Computed values

GGA-PBEsol gives Sc2InAl2N5 (Imm2) a hole eff. mass (directional harmonic avg.) of 0.505 m_e.